{"compound": "In2 Mg2 S5", "space_group": "P-3m1, no. 164", "method": "DFT (r2SCAN)", "mass density [g/cm³]": 3.55, "formation energy with respect to competing phases [meV/atom]": 33, "cohesive energy of the solid [eV atom⁻¹]": 3.71}
{"compound": "O6 Si2 Ti1", "space_group": "P42/mnm, no. 136", "method": "DFT (r2SCAN)", "bulk modulus K [GPa]": 279}
{"compound": "C3 Sn2 Ti5", "space_group": "R-3m, no. 166", "method": "DFT (r2SCAN)", "formation energy per atom [eV atom⁻¹]": -0.9}
{"compound": "Br1 Cl2 K3(10-12) slab", "space_group": "P-3m1, no. 164", "method": "r²SCAN+rVV10", "E_surf [J/m²]": 0.2}
{"compound": "magnesium metastannate (MgSnO3)", "space_group": "R3c, no. 161", "method": "DD-r²SCANH with spin-orbit coupling", "smallest vertical gap relative to the band gap E_g, both from DD-r2SCANH [eV]": 0.11}
{"compound": "Ba1 Ca1 Sn1", "space_group": "Pnma, no. 62", "method": "strained cells' levels (r²SCAN, without spin-orbit coupling)", "electron deformation potential [eV]": 2.8}
{"compound": "Ag1 Au1 Cd2", "space_group": "Fm-3m, no. 225", "method": "DFT (r2SCAN)", "transport spin polarization (negative if minority spins dominate) [%]": 0.00, "min. plasma freq. over all directions [eV]": 8.75, "ω_p (maximum over directions) [eV]": 8.75, "resistivity–mean free path product [10⁻¹⁶ Ω m²]": 9.7, "best-axis ρλ product [10⁻¹⁶ Ω m²]": 9.7, "ρ × λ (worst-case axis) [10⁻¹⁶ Ω m²]": 9.7}
{"compound": "H1 Mn3 O6(001) slab", "space_group": "Cm, no. 8", "method": "DFT (r2SCAN)", "remark": "may be polar", "E_surf [J/m²]": 0.9}